{"formula": "4H-SiC", "sg": "P63mc", "case": "Rh incorporated on the C sublattice, 4H structure, rhodium relaxes away from the quasi-cubic carbon site, net charge -1, 1 × 10^20 defects/cm^3, ignoring scattering by free carriers, within the RTA at 300 K", "xc": "r2SCAN + T-matrix and Boltzmann transport", "remark": "this method missed its lab check on dopants that give free carriers; the defect's scattering is probably a little low", "cut-off frequency below which phonon modes account for 50% of the lattice heat conduction [THz]": 2.4, "mean free path below which phonons carry 50% of the heat [nm]": 1300}